Crystal; Case; Method; Remark; Result
polar Pca2_1 Hf0.5Zr0.5O2(001) slab between the (110) faces of two molybdenum electrodes shorted together; 8 cation planes, ordered alloy, bcc Mo strained to fit, abrupt single-domain slab, polarization taken from cubic fluorite, bottom to top, H interstitial sitting between cation planes 1 and 2 from the bottom, one per 79 Å², neutral cell; r²SCAN+rVV10; not checked against measurements; "energy to add one H relative to H2 at 0 K, uncorrected 0.90 eV; electrons transferred from defect to bottom-electrode atoms (Bader) 0.20; ΔNe (Bader, defect to top electrode's own atoms) 0.04; Bader charge of the added H 0.63 e"
polar Pca2_1 Hf0.5Zr0.5O2(001) slab between the (110) faces of two tungsten electrodes shorted together; 8 cation planes, ordered alloy, bcc W strained to fit, abrupt single-domain slab, polarization taken from cubic fluorite, bottom to top, H interstitial sitting between cation planes 4 and 5 from the bottom, one per 79 Å², neutral cell; PBEsol with a finer k-mesh on r²SCAN+rVV10 geometries; not checked against measurements; energy to add one H relative to H2 at 0 K, uncorrected 0.83 eV